We ran r2SCAN+rVV10 on YBrCl4 [P21, #4] and found that its principal component of the electric field gradient at the bromine nucleus is 124.71 10²¹ V/m², its asymmetry parameter of the electric field gradient at the bromine site is 0.06, its nuclear quadrupole resonance frequency of ⁷⁹Br is 465.7 MHz and its ⁷⁹Br nuclear quadrupole coupling constant is 930.9 MHz. When NBBF [R-3c, #167] is calculated with r2SCAN+rVV10, the static k value is 12.2. We ran r2SCAN, from the optical spectrum on Pd2CuAl3 [P-3m1, #164] and found that its plasma frequency of the Drude term is 6.93 eV. We ran GGA-PBEsol on ZrGa3 [I4/mmm, #139] and found that its resistivity ρ at 300 K is 13.1 micro-ohm cm. When Rb2O [P42/mnm] is calculated with rev-vdW-DF2, the volumetric mass density is 3.41 g/cm^3 and the DOS at the Fermi level is 0.041 per eV per atom. Experiment gives Rb2O (Fm-3m) a density of 4 g/cm³. When Th2Sn [I4/mcm] is calculated with r2SCAN meta-GGA, the mean atomic volume is 31.3 A^3/atom. When potassium thioantimonite [R3m, #160] is calculated with r2SCAN meta-GGA, the effective hole mass m_h* along the direction of largest mass is 11.36 m0, the splitting between the top two valence bands at the VBM is 0.42 eV, the minimum interband spacing to the next-higher band over near-edge electron states is 0.48 eV, the smallest separation ΔE_min to the next band for near-edge hole states is 0.16 eV, the energy separation between the CBM and the opposite-spin conduction band edge is 0.00 eV and the splitting between the spin-up and spin-down valence band maxima is 0.00 eV. We ran r2SCAN meta-GGA on Ca2Tl5Bi [I4/mmm, #139] and found that its volumetric mass density is 9.42 g/cm^3, its energy relative to the most stable decomposition products is 65 meV/atom, its crystal binding energy relative to isolated atoms is 2.44 eV atom⁻¹ and its DOS at the Fermi level is 0.49 per eV per atom. We ran GGA-PBE on ScFe4Be8 [I4/mmm, #139] and found that its largest atomic magnetic moment is 0.91 μB, its saturation magnetic polarisation J_s is 0.26 T, its absolute value of the spin polarization at E_F is 17 % and its energy of the lowest non-ferromagnetic order relative to the ferromagnetic state is 5 meV per magnetic atom. When Li3BiF6 [Fm-3m, #225] is calculated with HSE06 hybrid DFT, the total magnetic moment per atom is 0.00 Bohr magnetons per atom. When SrPt3Be2 [P6/mmm] is calculated with GGA-PBEsol, the ρ_el-ph (T = 300 K, lowest-resistivity direction) is 4.10 micro-ohm cm, the electrical resistivity anisotropy ratio (max/min) is 4.08, the phonon-limited electrical resistivity at 77 K from the Ziman formula is 1.41 micro-ohm cm, the temperature coefficient of the phonon-limited resistivity at 300 K is 0.38 % per K, the electron mean free time in the Drude model at 300 K is 17.5 fs and the plasma frequency (PBEsol) is 5.81 eV. We ran r2SCAN meta-GGA on Lu4C3 [I-43d, #220] and found that its total magnetic moment per atom is 0.00 Bohr magnetons per atom. We ran HSE06 hybrid DFT on ZnWN2 [P63/mmc] and found that its calculated bandgap energy is 0.00 eV. We ran HSE06 hybrid DFT on CsRb2LuF6 [Fm-3m] and found that its calculated direct band gap is 7.13 eV. When RbAlSi2O6 [C2221, #20] is calculated with DFT-LDA, the E_f is -3.10 eV atom⁻¹. When Zr2Te4O11Br2 [P-1] is calculated with r2SCAN+rVV10, the lowest optical phonon frequency at Γ is 49 cm⁻¹, the highest zone-centre phonon wavenumber with the longitudinal-optical (LO) correction is 933 cm⁻¹ and the minimum principal static dielectric constant ε_s,min is 11.68.